DFT results

When HgP₂ [No. 194] is calculated with r²SCAN+rVV10 and r²SCAN, the wavenumber ν̃ of the most intense IR line is 57 cm⁻¹, the intensity of the strongest infrared line is 3.93 km/mol, the sum of IR intensities is 5.95 km/mol and the highest polar LO phonon frequency is 59 cm⁻¹.
We ran HSE06 + spin-orbit coupling on n-type carriers in Ca₄MgAl₂Si₃O₁₄ [No. 1] and found that its thermopower at 300 K for a doping level of 1e+18 cm⁻³ is -395 μV/K, its thermopower at 300 K for a doping level of 1e+19 cm⁻³ is -206 μV/K and its thermopower at 300 K for a doping level of 1e+20 cm⁻³ is -65 μV/K.